Simulation summary

| Crystal | Case | Theory | Remark | Result |
|---|---|---|---|---|
| amorphous SiO2 with an areal OH density of 4.1 groups/nm² | reaction O-H* + O-B(OH)2* → (O)2B(OH)* + H2O (condensation; following O-H* + BCl3 → O-BCl2* + HCl and then O-BCl2* + H2O → O-BCl(OH)* + HCl and then O-BCl(OH)* + H2O → O-B(OH)2* + HCl; the grafted B is bonded to one O of the surface), cell cross-section 1.45 nm² parallel to the surface | rev-vdW-DF2//r2SCAN+rVV10 | not checked against measurements; one patch of a glass that a learned potential made | reaction energy including product desorption 0.20 eV; ΔE_r at the best site identified, products at infinite separation 0.05 eV; ΔE_r to the adsorbed product state, prior to desorption -0.18 eV; desorption energy of the gaseous product 0.38 eV |
| the reaction CH3NH2* → CH2NH2* + H* on Al/Cu-terminated θ-CuAl2(101) | - | optB88-vdW//rev-vdW-DF2 | not checked against measurements | reaction energy for separately adsorbed reactants and products 0.30 eV |
| hydroxylated rutile SnO2(110) with 4.7 on-top OH and 4.7 bridging OH per square nanometre | reaction O-H* + WF6 → O-WF5* + HF (first ligand exchange), cell cross-section 1.29 nm² parallel to the surface | rev-vdW-DF2//r2SCAN+rVV10 | not checked against measurements; sensitive to the slab's thickness | reaction energy ΔE, separated reactants → separated products 0.10 eV; E_rxn at the most stable site found (separated products vs. separated reactants) -0.26 eV; reaction energy from separated reactants to adsorbed products, before desorption -0.48 eV; desorption energy of the gaseous product 0.58 eV |
| Al2SiO5 (amorphous) | reaction Al-O + H2 → Al-H + H-O of one molecule with one Al-O bond, single reaction site picked for a low TS: breaking bond 1.92 Å, first shell of attacked Al 5 O, first shell of leaving O 3 Al, angles to the bond at leaving atom 124° and 127° | rev-vdW-DF2 on r2SCAN+rVV10 geometries | the same calculation in r2SCAN+rVV10 missed its lab check on reaction energies; a learned potential made the glass; the search is unsure in glasses with a metal | Δ_rE relative to the infinitely separated molecule and glass, negative if exoergic 0.68 eV |
| amorphous As2Se3 | reaction Se-Se + H2 → Se-H + H-Se of one molecule with one Se-Se bond, lowest found in a search over such bonds | rev-vdW-DF2 on r2SCAN+rVV10 geometries | the same calculation in r2SCAN+rVV10 missed its lab check on reaction energies; a learned potential made the glass | Δ_rE relative to the infinitely separated molecule and glass, negative if exoergic 0.11 eV |
| NH3* dissociation to NH2* and H* on the Ir(211) surface at a Cp precoverage of 1.6 nm⁻² | 1.82 nm² of surface per periodic cell | r2SCAN+rVV10//rev-vdW-DF2 | not checked against measurements | reaction energy for separately adsorbed reactants and products -0.78 eV |
| the reaction Ni(cyclo[C(CHCH3)CHCHCHCH])(EtCp)* → Ni(EtCp)* + cyclo[C(CHCH3)CHCHCHCH]* on Ni/Si-terminated NiSi(010) (axes b < a < c) | - | r2SCAN+rVV10//rev-vdW-DF2 | this method puts whole depositions too far uphill; an adsorbate's ring lies on the surface, and has nearly left its metal | reaction energy for separately adsorbed reactants and products -1.77 eV |
| reaction Rh(hfac)(CO)2* + H* → Rh(CO)2* + Hhfac* on Rh(100) | Hhfac: hexafluoroacetylacetone (enol), hfac: hexafluoroacetylacetonate | RPBE//rev-vdW-DF2 | this method puts whole depositions too far uphill | reaction energy for separately adsorbed reactants and products -0.15 eV |
| reaction AlH2(EtCp)* → AlH(EtCp)* + H* on Al/Ru-terminated RuAl(110) | - | RPBE//rev-vdW-DF2 | this method puts whole depositions too far uphill; an adsorbate's ring lies on the surface, and has nearly left its metal | reaction energy for separately adsorbed reactants and products 0.08 eV |
| reaction Ru(CH2CHCHCH2)(PhEt)* + O* → Ru(PhEt)* + CH2CHCHCH2O* on Ru(0001) | PhEt: ethylbenzene | r2SCAN+rVV10//rev-vdW-DF2 | this method puts whole depositions too far uphill; a bond is so stretched that an adsorbate may be little more than its pieces | reaction energy for separately adsorbed reactants and products 0.36 eV |
| unpassivated GaN(10-10) surface | etch step CCl4(g) → CCl3 (on 2 Ga) + Cl (on 1 Ga), where the CCl3 is held only through its Cl, with no bond from its C to the surface (CCl4 breaking its C-Cl bond), computational cell spanning 0.99 nm² in the surface plane | HSE06-D3(BJ)//r2SCAN+rVV10 | not checked against measurements; a far lower form of the product probably exists; the path was followed in a higher electronic state | E_rxn (product minus isolated reactants) -0.89 eV |
| elementary step cyclo[CH2CH2CHCHCH]* → c-C5H6* + H* on the aluminum-terminated Ni2Al3(10-11) surface | - | RPBE//rev-vdW-DF2 | not checked against measurements | reaction energy for separately adsorbed reactants and products 0.05 eV |
| a-SiOₓ (x = 1.75, Si40O70 model) | reaction Si-O + HCl → Si-Cl + H-O of one molecule with one Si-O bond, at one Si–O bond (1.65 Å) chosen for its low-lying transition state, where the attacked Si has 3 O and 1 Si neighbors and the leaving O has 2 Si neighbors and a bond angle of 146° | rev-vdW-DF2 on r2SCAN+rVV10 geometries | the same calculation in r2SCAN+rVV10 missed its lab check on reaction energies; the glass is a bond-switching model | Δ_rE relative to the infinitely separated molecule and glass, negative if exoergic -0.09 eV |
| hydroxylated wz-ZnO(0001) with 5.6 bridging OH per nm² | reaction OH* + phenol → OPh* + H2O (surface group's replacement), cell cross-section 1.08 nm² parallel to the surface | r2SCAN+rVV10 | not checked against measurements; the polar slab has an unscreened field; the product isn't quite the equation's | reaction energy ΔE, separated reactants → separated products -0.45 eV; reaction energy from separated reactants to adsorbed products, before desorption -1.86 eV; desorption energy of the gaseous product 1.41 eV |
| the reaction SiCl2* → SiCl* + Cl* on Co/Si-terminated CoSi(100) precovered with 10.2 O per nm² | 1.17 nm² cell | optB88-vdW//rev-vdW-DF2 | not checked against measurements; the surface itself rearranges; the layer rearranges into a lower form than its reference; an adsorbed state may be short-lived; may include a further rebuilding of the surface | reaction energy for separately adsorbed reactants and products -0.14 eV |
| P-doped silica glass (PSG, atomic P/Si = 1/8, Si32P4O74 supercell) | reaction P-O + CH3OH → P-OCH3 + H-O of one molecule with one P-O bond, at one 1.59 Å bond of the attacked PO4 unit, selected for low transition-state energy, the leaving O bridging 1 P and 1 Si at an angle of 136° | r2SCAN on r2SCAN+rVV10 geometries | the same calculation in r2SCAN+rVV10 missed its lab check on reaction energies; the glass is a bond-switching model | Δ_rE relative to the infinitely separated molecule and glass, negative if exoergic -0.49 eV |
| SiH2I2* dissociation to SiH2I* + I* on the (112) face of Si-terminated tetragonal WSi2 carrying 4.8 CH3 per nm² | 1.24 nm² of surface per periodic cell | optB88-vdW//rev-vdW-DF2 | not checked against measurements; the surface itself rearranges | reaction energy for separately adsorbed reactants and products -0.05 eV |
| the reaction Ta((CH3)3CN)(N(CH3)2)3(NH3)* → Ta((CH3)3CN)(N(CH3)2)2(NH3)* + N(CH3)2* on N-terminated ε-TaN(10-11) | - | optB88-vdW//rev-vdW-DF2 | this method puts whole depositions too far uphill; a pose with a barely broken bond is lower | reaction energy for separately adsorbed reactants and products -2.19 eV |
| dissociation of SiHI3* into SiI3* and H* on Si-terminated hexagonal MoSi2(10-11) | - | optB88-vdW//rev-vdW-DF2 | not checked against measurements; the surface itself rearranges; an adsorbate has partly split | reaction energy for separately adsorbed reactants and products -1.11 eV |
| SiF3CH3* → CH3* + SiF3* on Co/Si-terminated CoSi2(110) | - | r2SCAN+rVV10//rev-vdW-DF2 | not checked against measurements | reaction energy for separately adsorbed reactants and products -0.40 eV |
| reaction Mo((CH3)3CNH2)((CH3)3CN)(NH)* → Mo((CH3)3CN)(NH)* + (CH3)3CNH2* on Mo/N-terminated β-Mo2N(001) | - | RPBE//rev-vdW-DF2 | this method puts whole depositions too far uphill; the program warned about an electronic state | reaction energy for separately adsorbed reactants and products -0.52 eV |
| (CH3)3CNH2(a) → CH3C(CH2)(CH3)NH2(a) + H(a) on the Pt(111) facet | - | r2SCAN+rVV10//rev-vdW-DF2 | not checked against measurements | reaction energy for separately adsorbed reactants and products -0.24 eV |
| Ge(001)-(2×1) with all other surface sites capped by H | reaction Cl* + H* → HCl(g) (recombinative desorption) at facing atoms of two dimer rows (Ge-Cl and Ge-H), cell cross-section 2.56 nm² parallel to the surface | rev-vdW-DF2//r2SCAN+rVV10 | not checked against measurements; a state with two lone dangling bonds may have a lower, spin-polarized form | reaction energy including product desorption 2.19 eV |
| the reaction Al(N(CH3)2)I* → Al(N(CH3)2)* + I* on Al/Cu-terminated η2-CuAl(001) (axes b < c < a) | - | optB88-vdW//rev-vdW-DF2 | this method puts whole depositions too far uphill | reaction energy for separately adsorbed reactants and products 0.11 eV |